Calculated properties

amorphous InGaZnO4 of low density (4.75 g/cm³), O atom (bonded to 1 In, 1 Ga and 1 Zn; 3.60 Å from the defect) at an O vacancy holding one H (charge +1; as H on metal; the missing O was bonded to 2 In and 1 Zn; nearest metals In at 2.1 Å, Zn at 2.5 Å, In at 2.6 Å, Zn at 2.9 Å and Zn at 3.7 Å) by HSE06 on r²SCAN geometries (remark: such values missed their lab check; a learned potential made the glass) → C_Q(¹⁷O) 6.05 MHz